Within r²SCAN, an O vacancy near the interface of amorphous La2O3 on amorphous SiO2 (2.2 Å into the amorphous La2O3 from interface 2, at a site bonded to 4 La) (remark: one site in one model; the glass itself may hold the carrier; a nearby site is lower; a lower state of another sort isn't counted; not converged with the cell's size; a lower structure may be missing; the same calculation in HSE06 missed its lab check) is found to have an ε(+2/+1) − E_VBM, a-La2O3 of 3.20 eV.
Within r²SCAN, V_O with 2 added F near the a-La2O3/a-HfO2 interface (in the amorphous HfO2, 0.5 Å away from interface 1) (remark: one site in one model; a metastable level in HSE06; includes a wider rearrangement of the stack; involves a charge at which the stack's own anions bond to each other; its depth differs with its charge; the same calculation in HSE06 missed its lab check) is found to have an ε(+2/+1) − E_VBM, a-La2O3 of 1.22 eV.